Calculated properties

[r2SCAN meta-GGA] RbCeS2 [R-3m]: magnetic moment per atom = 0.25 μ_B/atom
[GGA-PBE] Ce1 O4 Ti1 [I41/amd]: magnetic moment per atom = 0.00 μ_B/atom
[r2SCAN meta-GGA] libethenite (Cu2(PO4)(OH)): magnetic moment per atom = 0.00 μ_B/atom
[r2SCAN+rVV10] TlPaS3 [Pm-3m]: magnetic moment per atom = 0.00 μ_B/atom
[vdW-DF3-opt2] Cu1 O3 Si1 [Pmma]: magnetic moment per atom = 0.00 μ_B/atom
[r2SCAN meta-GGA] Cs2 Hg1 Ni2 S4 [Fmmm]: magnetic moment per atom = 0.00 μ_B/atom
[r2SCAN+rVV10] I2 O1 Sr2 [Ibam]: magnetic moment per atom = 0.00 μ_B/atom
[GGA-PBE] Cu4 Si4 Ta5 [I4/m]: magnetic moment per atom = 0.00 μ_B/atom